Simulation summary

At the PBEsol level, the scandium zirconium titanium phosphide ScZrTi$_2$P$_2$ (I4mm) shows a bulk modulus K of 143 GPa.